Simulation summary

| Crystal | Symmetry | Theory | Calculated energy gap [eV] |
|---|---|---|---|
| BaZnGa | P6̄m2 | HSE06 | 0.0 |
| Hf₃Co₃Ni₃In₂Ga | Imm2 | HSE06 | 0.0 |